HSE06+D3(BJ) gives ordered Sb2SSe1.5Te0.5 in Pm, No. 6 (remark: doubtful) a real refractive index (193 nm) of 0.911. GW (G0W0@r²SCAN) predicts that H4NiO2I2 in Pmna, No. 53 (at a pressure of 2.5 GPa) (remark: doubtful) has a real refractive index (193 nm) of 1.879. PBEsol predicts that MgAl2GeO6 in R-3, No. 148 has a real refractive index (193 nm) of 1.984, a k at 193 nm of 0.408, a n_∞ (orientational average) of 1.783 and an optical birefringence (extraordinary minus ordinary) of -0.154. PBEsol gives ordered ZrAuAl0.25Ga0.75 in P-43m, No. 215 (under uniaxial strain of +3% in the [001] direction) (remark: doubtful: two programs disagree under PBEsol) a real refractive index (193 nm) of 1.558. r2SCAN predicts that Ag3CuAl4 in Pmmm, No. 47 (remark: doubtful: two programs disagree under PBEsol) has a real refractive index (193 nm) of 0.915. PBEsol predicts that CdHfF6 in P4/mmm, No. 123 (-0.75% (001) biaxial strain) has a real refractive index (193 nm) of 1.658 and a k at 193 nm of 0.202. TASK gives Ga4AlP5 in I-4m2 (remark: doubtful) a real refractive index (193 nm) of 2.187. PBEsol gives LiBa4Nb3O12 in Im-3m, No. 229 a real refractive index (193 nm) of 2.059, a k at 193 nm of 0.528, a n_∞ (orientational average) of 2.300 and an optical birefringence (extraordinary minus ordinary) of 0.000. r2SCAN gives InAl2N2As in P3m1, No. 156 a real refractive index (193 nm) of 1.690 and a k at 193 nm of 1.206. PBEsol predicts that In3Ga3AsSb5 in Pmm2, No. 25 (remark: doubtful) has a real refractive index (193 nm) of 0.574. PBEsol predicts that sodium aluminum tungstate (NaAlW2O8) in P-3m1, No. 164 has a real refractive index (193 nm) of 2.104, a k at 193 nm of 0.777, a n_∞ (orientational average) of 1.778 and an optical birefringence (extraordinary minus ordinary) of -0.040. In experiments on NaAlW2O8 (orthorhombic), the refractive index is 1.702 (at 589 nm, greatest principal value). r2SCAN predicts that NiAg8 in I4/mmm, No. 139 (remark: doubtful: two programs disagree under PBEsol) has a real refractive index (193 nm) of 0.962. PBEsol gives Pb2AlTaO6 in Fm-3m (remark: doubtful: two programs disagree under PBEsol) a real refractive index (193 nm) of 2.270. MS1 gives MgHg5SeTe5 in P3m1, No. 156 (under uniaxial strain of -2.25% in the [1-100] direction) a real refractive index (193 nm) of 1.498 and a k at 193 nm of 2.156. rMS-RPBEl predicts that Al2GaN2As in I4mm has a real refractive index (193 nm) of 1.913 and a k at 193 nm of 1.988. PBEsol predicts that AlRuO3 in Pm-3m, No. 221 has a real refractive index (193 nm) of 1.923. PBEsol predicts that K2BaPtO4 in I-4m2 has a real refractive index (193 nm) of 2.347 and a k at 193 nm of 1.025. PBEsol predicts that KBaP in F-43m, No. 216 (remark: doubtful: two programs disagree under PBEsol) has a real refractive index (193 nm) of 1.522. PBEsol gives K2CuAuCl6 in I4/mmm, No. 139 a real refractive index (193 nm) of 1.975 and a k at 193 nm of 0.360. PBEsol gives Y2Pt4ZnGa3 in P-4m2, No. 115 (remark: doubtful: two programs disagree under PBEsol) a real refractive index (193 nm) of 1.468. PBEsol gives ZrRuSi in P-62m, No. 189 (under uniaxial strain of +4.5% in the [11-20] direction) a real refractive index (193 nm) of 1.973 and a k at 193 nm of 2.024. HSE06 gives NaClF6 in R-3 (remark: doubtful: two programs disagree under PBEsol) a real refractive index (193 nm) of 1.411 and a k at 193 nm of 0.000. PBEsol gives Hf2Rh2Zn in Immm a real refractive index (193 nm) of 1.415 and a k at 193 nm of 2.275. r2SCAN gives Sr2HgGe in Pm-3m, No. 221 (remark: doubtful: two programs disagree under PBEsol) a real refractive index (193 nm) of 1.060.